KYHf3CN4 (space group R3m) was studied in DFT-r2SCAN, where its compression modulus equals 158 GPa.

MgZn2NF3 (space group P4/mmm) was studied in DFT-r2SCAN, where its compression modulus equals 131 GPa.

the lanthanum molybdenum oxide LaMoO₃ (space group Pnma) was studied in r2SCAN+U, where its compression modulus equals 177 GPa.

Within DFT-r2SCAN, the titanium vanadium molybdenum silicide TiV₄MoSi₂ (space group P4̄m2) is found to have a compression modulus of 202 GPa.

Within r2SCAN+rVV10, the copper scandium selenide Cu₉Sc₅Se₁₂ (space group Pm) is found to have a compression modulus of 74 GPa.

NiHf3Se6 (space group P63cm) was studied in r2SCAN+rVV10, where its compression modulus equals 59 GPa.

Within DFT-r2SCAN, MgBa₄Ge₂N₆ (space group Fddd) is found to have a compression modulus of 75 GPa.

the magnesium cobalt oxide Mg₁₇CoO₁₈ (space group P3̄m1) was studied in r2SCAN+U, where its compression modulus equals 168 GPa.

Within r2SCAN+D4, SiTeO₄ (space group P2₁/m) is found to have a compression modulus of 44 GPa.

Within DFT-r2SCAN, the sodium silver tantalum oxide NaAg₇Ta₈O₂₄ (space group Pm) is found to have a compression modulus of 170 GPa.

intermetallic Os₂TiAl (space group P6₃/mmc) was studied in DFT-r2SCAN, where its compression modulus equals 212 GPa.

Within DFT-PBEsol, ThB₂N (space group R3̄m) is found to have a compression modulus of 203 GPa.

CuCs₃SiTe₃Se (space group Cm) was studied in DFT-r2SCAN, where its compression modulus equals 14 GPa.

the magnesium titanium aluminum boride Mg₃Ti₂AlB₁₂ (space group P6mm) was studied in DFT-r2SCAN, where its compression modulus equals 189 GPa.

As measured, AlN (P63mc) has a bulk modulus of 210 GPa (wurtzite, 300 K). w-AlN was studied in DFT-r2SCAN, where its compression modulus equals 210 GPa.

Sr2CaHgB4O10 (space group P-1) was studied in DFT-r2SCAN, where its compression modulus equals 77 GPa.

the scandium palladium telluride Sc₆PdTe₂ (space group Pnma) was studied in DFT-r2SCAN, where its compression modulus equals 74 GPa.

the calcium lutetium aluminum silicide CaLuAlSi₂ (space group Pnma) was studied in DFT-r2SCAN, where its compression modulus equals 82 GPa.

the rhenium beryllium boride Re₂BeB₂ (space group P4/mbm) was studied in DFT-r2SCAN, where its compression modulus equals 343 GPa.

When GaP (F-43m) is measured, the bulk modulus is 88.3 GPa. GaP (space group R3m) was studied in DFT-r2SCAN, where its compression modulus equals 88 GPa.

Within DFT-r2SCAN, the niobium technetium selenide Nb₂TcSe (space group P4/nmm) is found to have a compression modulus of 74 GPa.

Within DFT-r2SCAN, GeWO4 (space group C2/m) is found to have a compression modulus of 278 GPa.

Te₈S (space group C2) was studied in r2SCAN+rVV10, where its compression modulus equals 23 GPa.

Zr2Se3 (space group C2/m) was studied in r2SCAN+rVV10, where its compression modulus equals 74 GPa.

Within DFT-r2SCAN, BiNaSiS₄ (space group P4/nnc) is found to have a compression modulus of 15 GPa.

intermetallic Ni₅CuZn₃ (space group I4mm) was studied in DFT-r2SCAN, where its compression modulus equals 179 GPa.

Within DFT-r2SCAN, Al₇CuLiO₁₄H₅ (space group R3m) is found to have a compression modulus of 170 GPa.

Within DFT-r2SCAN, Ta6Mo2FeBe3 (space group P-3m1) is found to have a compression modulus of 199 GPa.

Ba7O6 (space group P-3m1) was studied in r2SCAN+rVV10, where its compression modulus equals 54 GPa.

Within DFT-r2SCAN, the lanthanum niobium oxide LaNb₃O₈ (space group Pmma) is found to have a compression modulus of 185 GPa.

the titanium indium nitride Ti₂InN (space group P6₃/mmc) was studied in DFT-PBEsol, where its compression modulus equals 151 GPa.

Within DFT-r2SCAN, intermetallic La₅Rh₃ (space group Pnma) is found to have a compression modulus of 29 GPa.